Computed values

- CoNi4 (1 0 0) (C2/m), slab thickness = 3.5 Å: GGA-PBEsol work function 4.99 eV
- molybdenum, (001)-oriented film, t ≈ 8 Å, outermost Mo atoms replaced with Fe: r²SCAN work function 4.43 eV
- Pd6AuIn8 (10-11) (R-3), slab thickness = 12.5 Å: rev-vdW-DF2 work function 4.52 eV
- V4NiGa (1 0 0) (Cmmm), slab thickness = 5.9 Å: GGA-PBEsol work function 4.59 eV
- Sr4Au2N (0 0 1) (I4/mmm), slab thickness = 15.7 Å: r²SCAN+SOC work function 2.54 eV
- MgLaCuZn (1 1 0) (F-43m), slab thickness = 7.3 Å: HSE06 work function 3.07 eV
- Ti6In2O (1 1 1) (Fm-3m), slab thickness = 9.5 Å: GGA-PBEsol work function 4.54 eV
- HfPtGe (0 0 1) (Pnma), slab thickness = 7.6 Å: r²SCAN (remark: doubtful) work function 3.69 eV
- CaPdBi, (100)-oriented film, around 11 Å in thickness, indices relative to the ordered structure's axes, outermost Bi exchanged for In: r²SCAN work function 3.85 eV
- V2GaC (11-20) (R-3m), slab thickness = 5.8 Å: r²SCAN work function 4.00 eV
- RhPt2Ga2 (P-3m1), (11-20) surface, 8.2 Å film: r²SCAN work function 4.88 eV
- Ca6GaAl (1 0 0) (I4/mmm), slab thickness = 13.1 Å: r²SCAN work function 2.98 eV
- In6GaSn2 (0 0 1) (C2/m), slab thickness = 10.1 Å: mBEEF (remark: doubtful) work function 3.96 eV
- Ta2AgAl3 (10-10) (P63/mmc), slab thickness = 9.0 Å: HSE06 work function 4.29 eV
- RhCu5 (0 1 0) (C2/m), slab thickness = 7.3 Å: GAM work function 4.49 eV
- Pd4AgO8 (1 1 0) (C2/m), slab thickness = 10.4 Å: HSE12s work function 7.12 eV
- Ti8Nb (0 0 1) (I4/mmm), slab thickness = 6.0 Å: r²SCAN work function 3.95 eV
- YMnPdSi2, (100)-oriented film, t ≈ 8 Å, outermost Mn atoms replaced with Cu: LDA work function 4.16 eV
- AuAgIn (1 0 0) (I4mm), slab thickness = 10.7 Å: HISS+SOC work function 4.43 eV
- TaCu2Al (1 1 0) (P4/mmm), slab thickness = 10.1 Å: r²SCAN work function 4.43 eV
- La2PtGa (0 1 0) (P21/m), slab thickness = 10.8 Å: HSE06 work function 3.08 eV
- Ag2GaAl4 (R-3m), (11-20) surface, 4.5 Å film: MS-PBEl work function 4.19 eV
- TaIr2 (0 1 0) (Cmmm), slab thickness = 12.0 Å: GGA-PBEsol work function 5.09 eV
- TiNi4Cu3 (1 0 0) (I4/mmm), slab thickness = 9.1 Å: GGA-PBEsol work function 4.63 eV